ZnGa2O4(110) covered by Al(100); r2SCAN+rVV10 with HSE06 band edges (remark: this method failed a lab check: a barrier's change between two metals on one substrate); ΦBn: 0.0790 eV; ΦBp: 4.34 eV
Ga2Te5(101) covered by PtSb(10-10); r2SCAN+rVV10 with HSE06 band edges (remark: this method failed a lab check: a barrier's change between two metals on one substrate); ΦBn: 0.779 eV; ΦBp: 0.716 eV
Ag(111) on ScPO4(100) (zircon structure); r2SCAN+rVV10 with HSE06 band edges; ΦBn: 1.98 eV
Dy/SiGe(110); r2SCAN with HSE06 band edges (remark: 4f levels left out); ΦBn: 0.728 eV; ΦBp: 0.307 eV
CaTiSiO5(100) covered by hexagonal C(0001); r2SCAN+rVV10 with HSE06 band edges (remark: this method failed a lab check: a barrier's change between two metals on one substrate); ΦBn: 0.911 eV; ΦBp: 3.83 eV
Yb3Ge5 on InGaAs2(110); r2SCAN with HSE06 band edges (remark: this method failed a lab check: a barrier's change between two contacts on one III–V crystal; this method failed a lab check: a barrier's change between two nitrides or other such compounds on Si or Ge); ΦBn: -0.237 eV; ΦBp: 0.756 eV
ZnAl2O4(110) covered by ZrTe3(001); r2SCAN+rVV10 with HSE06 band edges (remark: this method failed a lab check: a barrier's change between two metals on one substrate); ΦBn: 3.08 eV; ΦBp: 2.96 eV
BeO(10-10) covered by FeCo(110); r2SCAN+rVV10 with HSE06 band edges (remark: this method failed a lab check: a barrier's change between two metals on one substrate); ΦBn: 5.03 eV; ΦBp: 4.57 eV
K2HgO2(101) covered by CuAl2(101), lattice match 4; r2SCAN+rVV10 with HSE06 band edges (remark: this method failed a lab check: a barrier's change between two metals on one substrate); ΦBn: 0.592 eV; ΦBp: 2.70 eV
TiO2(101) (P4_2/mnm) covered by TaTe2(20-1); r2SCAN+rVV10 with HSE06 band edges (remark: this method failed a lab check: a barrier's change between two metals on one substrate); ΦBn: 0.944 eV; ΦBp: 2.43 eV
a-AlPO4 on top of 4H-SiC; r2SCAN with hybrid band edges (remark: a learned potential made the glass; this method failed a lab check: barrier for electrons); conduction band offset (barrier for electrons): 3.42 eV
YAs on CdS(0001); r2SCAN with HSE06 band edges (remark: this method failed a lab check: a barrier's change between two contacts on one III–V crystal; this method failed a lab check: a barrier's change between two nitrides or other such compounds on Si or Ge); ΦBn: 0.478 eV; ΦBp: 1.69 eV
Bi2O3(010) covered by PdCoO2(01-12); r2SCAN+rVV10 with HSE06 band edges (remark: this method failed a lab check: a barrier's change between two metals on one substrate); ΦBn: 1.31 eV; ΦBp: 1.75 eV
MoTe2 monolayer on a Tl(10-10) electrode; r2SCAN+rVV10 with HSE06 band edges (remark: this method failed a lab check: a barrier's change between two contacts, against spectra); ΦBn: 0.345 eV; ΦBp: 1.03 eV
In2Si2O7(110) covered by Cu(111); r2SCAN+rVV10 with HSE06 band edges (remark: this method failed a lab check: a barrier's change between two metals on one substrate); ΦBn: 0.980 eV; ΦBp: 3.80 eV
Ba3MgNb2O9(01-11) covered by Pd(100); r2SCAN+rVV10 with HSE06 band edges (remark: this method failed a lab check: a barrier's change between two metals on one substrate); ΦBn: 1.37 eV; ΦBp: 2.89 eV